DFT results

Q: What does DFT (r2SCAN) give for Hf2FeAl3 in Pmna?
A: The total magnetic moment per atom is 0.00 Bohr magnetons per atom.

Task: estimate the DFT (r2SCAN) result for IrOs2O6 in P42/mnm (remark: the magnetic order is undecided).
Answer: total magnetic moment per atom 0.00 Bohr magnetons per atom

Task: estimate the DFT (r2SCAN) result for Ag3PF6Te in R-3, #148.
Answer: total magnetic moment per atom 0.00 Bohr magnetons per atom

Q: What does DFT (r2SCAN) give for Ba3Ru2P4 in I4/mmm (remark: the magnetic order is undecided)?
A: The total magnetic moment per atom is 0.09 Bohr magnetons per atom.

Q: What does r2SCAN+rVV10 give for PdCuTe3 in P-3m1, #164?
A: The total magnetic moment per atom is 0.00 Bohr magnetons per atom.

Task: estimate the hybrid DFT (HSE06) result for B3P3N8 in C2.
Answer: total magnetic moment per atom 0.00 Bohr magnetons per atom

Task: estimate the DFT (r2SCAN) result for TcZn2O4 in C2221, #20.
Answer: total magnetic moment per atom 0.00 Bohr magnetons per atom

Q: What does DFT (r2SCAN) give for HfInAg3O5 in Cc, #9?
A: The total magnetic moment per atom is 0.00 Bohr magnetons per atom.

Task: estimate the DFT (r2SCAN) result for CaSO4 (calcium sulfate) in I41/a, #88.
Answer: total magnetic moment per atom 0.00 Bohr magnetons per atom

Task: estimate the DFT (r2SCAN) result for MoO (molybdenum monoxide) in P21/m, #11.
Answer: total magnetic moment per atom 0.00 Bohr magnetons per atom

Q: What does DFT (r2SCAN) give for CaF2 (calcium fluoride) in C2/m, #12?
A: The total magnetic moment per atom is 0.00 Bohr magnetons per atom.

Q: What does DFT (r2SCAN) give for FeMn in P4/nmm, #129?
A: The total magnetic moment per atom is 0.00 Bohr magnetons per atom.

Task: estimate the DFT (r2SCAN) result for Sc2PtCuO6 in C2/m, #12.
Answer: total magnetic moment per atom 0.00 Bohr magnetons per atom

Q: What does r2SCAN+rVV10 give for BeAl2Ge2As4 in R-3m?
A: The total magnetic moment per atom is 0.00 Bohr magnetons per atom.

Q: What does DFT (r2SCAN) give for Au3YO6 in P2/m, #10?
A: The total magnetic moment per atom is 0.00 Bohr magnetons per atom.

Task: estimate the r2SCAN+rVV10 result for Ag7Sb in P4/mmm, #123.
Answer: total magnetic moment per atom 0.00 Bohr magnetons per atom

Q: What does DFT (r2SCAN) give for Ti7Ge in P-6m2, #187 (remark: the magnetic order is undecided)?
A: The total magnetic moment per atom is 0.09 Bohr magnetons per atom.

Q: What does DFT (r2SCAN) give for Cu2In2O5 in Pna21?
A: The total magnetic moment per atom is 0.00 Bohr magnetons per atom.

Q: What does r2SCAN+rVV10 give for AgInO5As in C2/c, #15?
A: The total magnetic moment per atom is 0.00 Bohr magnetons per atom.

Q: What does DFT (r2SCAN) give for ReB2-type ruthenium diboride?
A: The total magnetic moment per atom is 0.00 Bohr magnetons per atom.

Task: estimate the r2SCAN+rVV10 result for Mn2N3H5 in P-1, #2.
Answer: total magnetic moment per atom 0.00 Bohr magnetons per atom

Q: What does DFT (r2SCAN) give for Cu2GeO5 in P21/m, #11?
A: The total magnetic moment per atom is 0.00 Bohr magnetons per atom.

Task: estimate the r2SCAN+rVV10 result for ZrCr2ZnSe6 in Pmc21, #26 (remark: the magnetic order is undecided).
Answer: total magnetic moment per atom 0.60 Bohr magnetons per atom

Task: estimate the r2SCAN+U+rVV10 result for CsFe12Si16O48 in P2.
Answer: total magnetic moment per atom 0.01 Bohr magnetons per atom

Task: estimate the r2SCAN+rVV10 result for RuO3 (ruthenium trioxide) in P21/c, #14.
Answer: total magnetic moment per atom 0.00 Bohr magnetons per atom

Q: What does r2SCAN+rVV10 give for Ga2BiO5 in C2/c, #15?
A: The total magnetic moment per atom is 0.00 Bohr magnetons per atom.

Task: estimate the DFT-PBEsol result for CrHf7N4 in Pm.
Answer: total magnetic moment per atom 0.00 Bohr magnetons per atom

Q: What does DFT (r2SCAN) give for OsTaB in Pmma, #51?
A: The total magnetic moment per atom is 0.00 Bohr magnetons per atom.

Task: estimate the r2SCAN+rVV10 result for Bi2SnTe5 in C2/m.
Answer: total magnetic moment per atom 0.00 Bohr magnetons per atom

Q: What does DFT (r2SCAN) give for Mn2MoC in Pnma, #62?
A: The total magnetic moment per atom is 0.00 Bohr magnetons per atom.

Q: What does hybrid DFT (HSE06) give for BaGe2 in P4332?
A: The total magnetic moment per atom is 0.00 Bohr magnetons per atom.

Q: What does DFT (r2SCAN) give for KClO3 (potassium chlorate) in I-43m, #217?
A: The total magnetic moment per atom is 0.00 Bohr magnetons per atom.